DFT results

amorphous InGaZnO4 of low density (5.24 g/cm³), O atom (bonded to 1 Ga and 2 Zn; 3.41 Å from the defect) at an O vacancy holding one H (charge -1; as H on metal; the missing O was bonded to 2 Ga and 1 Zn; nearest metals Ga at 1.8 Å, Ga at 1.9 Å, Zn at 2.4 Å, Zn at 3.1 Å and Zn at 3.3 Å); r2SCAN (remark: such values missed their lab check; a learned potential made the glass; metals trap two of the electrons, and in HSE06 such forms are almost never as stable as charge +1); ¹⁷O NMR quadrupolar coupling parameter C_Q: 4.61 MHz; EFG tensor asymmetry: 0.34